{"formula": "a-InGaZnO₄ (cooling rate 3 K/ps)", "case": "O atom (bonded to 1 In and 2 Ga; to 2 In and 2 Ga without the defect; 3.03 Å from the defect) at an O vacancy holding one H (charge +1; as H on metal; the missing O was bonded to 1 In, 1 Ga and 2 Zn; nearest metals Zn at 1.7 Å, Zn at 1.8 Å, Ga at 2.1 Å, In at 3.0 Å and Zn at 3.2 Å)", "xc": "DFT-r2SCAN", "remark": "such values missed their lab check; a learned potential made the glass; includes a lasting rearrangement of the glass", "C_Q (e²qQ/h) of ¹⁷O [MHz]": -5.37, "asymmetry parameter η of the electric field gradient tensor": 0.68}